Crystal & Symmetry & System & Theory & Remark & Result & experiment \\
\hline
Sc4NbGe3 & I4/mcm & (112) surface & DFT-LDA & - & surface energy 1.82 J/m2 & - \\
ordered Sr$_{0.25}$Ca$_{0.75}$O & Pm$\bar{3}$m, cubic & - & HSE06 hybrid DFT & - & calculated direct band gap 5.02 eV & - \\
AlAuPt$_2$ & P4/nmm, tetragonal & - & r2SCAN meta-GGA & with spin-orbit coupling & decomposition energy ΔE$_d$ (compound minus competing phases) 31 meV/atom & - \\
Cd$_8$Ni$_8$Mn$_4$W & P4/m, tetragonal & - & r2SCAN meta-GGA & - & G-modulus 33 GPa; Young's modulus of elasticity 81 GPa & - \\
Ce7Cu2O16 & Fddd & - & r2SCAN+U & the magnetic order is undecided & magnetic moment per atom 0.00 μ_B/atom & - \\
Ba3Pb2O3 & P4/nmm & - & r2SCAN+rVV10 & - & magnetic moment per atom 0.00 μ_B/atom & - \\
α-quartz-type FePO$_4$ & P3$_1$21, trigonal & - & r2SCAN meta-GGA & - & formation energy -2.10 eV/atom & formation enthalpy -1267 kJ/mol (α, 298 K) \\
Hg$_2$PbS$_2$O$_6$F$_8$ (0001) & P$\bar{3}$, trigonal & - & r2SCAN+rVV10 & - & ionisation potential from a semi-local functional 8.27 eV; EA (semi-local DFT) 6.17 eV & - \\
In$_{17}$Li$_3$N$_{18}$ & Cm, monoclinic & - & r2SCANh & - & atomic volume 14.6 Å3/atom & - \\
ordered NaSn$_{0.75}$Ge$_{0.25}$P & R3m, rhombohedral & - & r2SCAN+rVV10 & - & magnetic moment per atom 0.00 μ_B/atom & - \\
V$_8$Ni$_{11}$O$_{32}$ & P$\bar{1}$, triclinic & - & r2SCAN+U & - & G-modulus 65 GPa; Young's modulus of elasticity 168 GPa & - \\
Ni6SiTe2 & I4mm & - & r2SCAN meta-GGA & - & formation energy -0.25 eV/atom & - \\
PdNbTe$_5$ & Cmcm, orthorhombic & - & r2SCAN+rVV10 & - & calculated band gap E$_g$ 0.00 eV & - \\
Sn$_2$Ca$_8$Te$_9$ & P$\bar{3}$m1, trigonal & - & HSE06 hybrid DFT & - & calculated direct band gap 0.54 eV; calculated fundamental gap including spin–orbit effects 0.29 eV & - \\
double perovskite TiMnLa$_2$O$_6$ & - & - & r2SCAN+U & - & G-modulus 72 GPa; Young's modulus of elasticity 188 GPa & - \\
VNb$_2$S$_4$ (010) & Pnnm, orthorhombic & - & r2SCAN meta-GGA & - & surface energy 1.12 J/m2 & - \\
PtMg$_2$Ba & Cmcm, orthorhombic & - & r2SCAN+rVV10 & - & B$_0$ 39 GPa & - \\
Mn3Cu & P4/nmm & (110) surface & r2SCAN meta-GGA & - & surface energy 1.52 J/m2 & - \\
tetragonal Fe3B & I-4 & - & r2SCAN meta-GGA & - & highest magnetic moment on any atom 2.65 μ_B; saturation magnetic polarisation J$_s$ 2.16 T; magnitude of the spin polarization at the Fermi level 33 %; magnetic energy difference ΔE = E$_{other}$ − E$_{FM}$ (lowest-energy other order) 126 meV per magnetic atom & saturation magnetisation 1.61 T (tetragonal, 298 K) \\
AcSb & Fm$\bar{3}$m, cubic & - & r2SCAN+rVV10 & - & magnetic moment per atom 0.00 μ_B/atom & - \\
ZnTl$_2$SiS$_4$ & I$\bar{4}$, tetragonal & - & r2SCAN+rVV10 & - & formation energy -0.70 eV/atom & - \\
TlZr$_7$Hf$_2$C$_8$Sb & R3m, rhombohedral & - & r2SCAN meta-GGA & - & atomic volume 14.8 Å3/atom & - \\
IrPO4 & Cmcm & - & HSE06 hybrid DFT & - & calculated band gap E$_g$ 2.83 eV & - \\
PtNi$_{15}$Mg$_8$O$_{24}$ & Cmm2, orthorhombic & - & r2SCAN+U & - & G-modulus 106 GPa; Young's modulus of elasticity 269 GPa & - \\
Ca3SnO3Te & Pmn21 & - & r2SCAN meta-GGA & - & ρ 4.39 g/cc; decomposition energy ΔE$_d$ (compound minus competing phases) 123 meV/atom; atomization energy per atom 4.90 eV/atom & - \\
monoclinic ferroelectric Sn$_2$P$_2$S$_6$ & - & - & r2SCAN+rVV10 & - & ρ 3.50 g/cc; decomposition energy ΔE$_d$ (compound minus competing phases) -26 meV/atom; atomization energy per atom 3.68 eV/atom & density 3.54 g/cm³ (298 K) \\
Zn$_3$Te$_4$ & C2/c, monoclinic & - & HSE06 hybrid DFT & - & calculated direct band gap 2.18 eV & - \\
MgB12H12 & R3 & - & r2SCAN meta-GGA & - & magnetic moment per atom 0.00 μ_B/atom & - \\
In$_2$SrBa$_2$O$_6$ & C2/m, monoclinic & - & HSE06 hybrid DFT & - & calculated band gap E$_g$ 2.15 eV & - \\
TaCeLa$_5$N$_8$ & Immm, orthorhombic & - & r2SCAN meta-GGA & - & atomic volume 17.7 Å3/atom & - \\
TiZrSi$_3$Se & Cmcm, orthorhombic & - & r2SCAN meta-GGA & - & G-modulus 66 GPa; Young's modulus of elasticity 154 GPa & - \\
Hf$_3$B$_4$O$_{12}$ & I$\bar{4}$3d, cubic & - & r2SCAN meta-GGA & - & atomic volume 11.5 Å3/atom & - \\